HSE06 gives a nearest-neighbor Al$_{\mathrm{Ga}}$–Mn$_{\mathrm{Ga}}$ pair in wurtzite gallium(III) nitride (charge -1, spin 5/2, about C1 symmetry, nucleus: Ga with 4 N at 1.91 to 1.96 Å, 3.19 Å from the atom with the most spin) a quadrupole coupling eQVzz/h of ⁶⁹Ga of -10.4 MHz, a field-gradient asymmetry η of 0.04, a net spin on the atom (in its Voronoi cell) of 0.007 electrons, a net s spin on the atom (in its PAW sphere) of 0.002 electrons, a net p spin on the atom (in its PAW sphere) of 0.002 electrons and a net d spin on the atom (in its PAW sphere) of 0.002 electrons.